Simulation summary

| Crystal | System | Functional | Remark | Lowest principal value of the force dipole tensor at defect charge q = -1, Fermi level at the top of the valence band (positive when it dilates the crystal) [eV] | Intermediate principal double-force moment of the defect (elastic dipole, positive = expansive), charge -1, Fermi level at the top of the valence band [eV] | Largest principal value of the elastic dipole tensor in charge state -1 with the Fermi level at the VBM (positive for lattice expansion) [eV] |
|---|---|---|---|---|---|---|
| monoclinic hafnium oxide | O-site S neighboring Hf-site Al, most stable configuration of each charge state | HSE06 | not checked against measurements | 6.2 | 12.7 | 19.3 |